NbMoO4 (P21) by r2SCAN => calculated density 6.13 g cm⁻³, decomposition energy ΔEd (compound minus competing phases) 32 meV atom⁻¹, energy of cohesion 6.35 eV per atom, DOS at the Fermi level 0.08 per eV per atom
YOsSi (P4/nmm, #129) by PBE => calculated density 8.75 g cm⁻³, decomposition energy ΔEd (compound minus competing phases) 9 meV atom⁻¹, energy of cohesion 6.39 eV per atom, DOS at the Fermi level 0.69 per eV per atom
LiSc2Pt (Fm-3m, #225) by r2SCAN => calculated density 6.80 g cm⁻³, decomposition energy ΔEd (compound minus competing phases) 5 meV atom⁻¹, energy of cohesion 4.61 eV per atom, DOS at the Fermi level 0.75 per eV per atom
ScMn2Ni3Sb3 (Imm2, #44) by r2SCAN => calculated density 7.24 g cm⁻³, decomposition energy ΔEd (compound minus competing phases) 42 meV atom⁻¹, energy of cohesion 4.10 eV per atom, DOS at the Fermi level 0.31 per eV per atom
Li2MnGe (Fm-3m, #225) by PBE => calculated density 4.12 g cm⁻³, decomposition energy ΔEd (compound minus competing phases) 272 meV atom⁻¹, energy of cohesion 2.72 eV per atom, DOS at the Fermi level 0.46 per eV per atom
copper diselenide (Pa-3, #205) by r2SCAN => calculated density 6.38 g cm⁻³, decomposition energy ΔEd (compound minus competing phases) 6 meV atom⁻¹, energy of cohesion 3.11 eV per atom, DOS at the Fermi level 0.57 per eV per atom
Na4SrP2 (R-3m, #166) by LAK => calculated density 2.44 g cm⁻³, decomposition energy ΔEd (compound minus competing phases) 37 meV atom⁻¹
Na2La2O2Br5 (C2/m, #12) by r2SCAN => calculated density 4.52 g cm⁻³, decomposition energy ΔEd (compound minus competing phases) 13 meV atom⁻¹, energy of cohesion 4.47 eV per atom
HoMnO3 (P63cm) by r2SCAN => calculated density 7.31 g cm⁻³, decomposition energy ΔEd (compound minus competing phases) -36 meV atom⁻¹
DyRuB4 (Cmmm, #65) by PBE => calculated density 8.36 g cm⁻³, decomposition energy ΔEd (compound minus competing phases) -48 meV atom⁻¹, DOS at the Fermi level 0.19 per eV per atom
Tl2NiMnBr6 (P4/mbm, #127) by r2SCAN+U+rVV10 => calculated density 6.07 g cm⁻³
RbRuO3 (P-6m2, #187), NM calculation by r2SCAN => calculated density 4.82 g cm⁻³, energy of cohesion 4.46 eV per atom
LiHfPtIn (F-43m, #216) by r2SCAN => calculated density 12.14 g cm⁻³, energy of cohesion 4.83 eV per atom
Ba2SiOS3 (P2_1/m, #11) by PBE => calculated density 3.90 g cm⁻³, decomposition energy ΔEd (compound minus competing phases) 97 meV atom⁻¹, energy of cohesion 4.88 eV per atom
AcPtIn2 (Cmcm, #63) by r2SCAN => calculated density 10.60 g cm⁻³, energy of cohesion 4.35 eV per atom, DOS at the Fermi level 0.51 per eV per atom
Sr2Ga2B2O5(BO3)2 (C2, #5) by r2SCAN => calculated density 4.34 g cm⁻³, decomposition energy ΔEd (compound minus competing phases) 112 meV atom⁻¹, energy of cohesion 6.03 eV per atom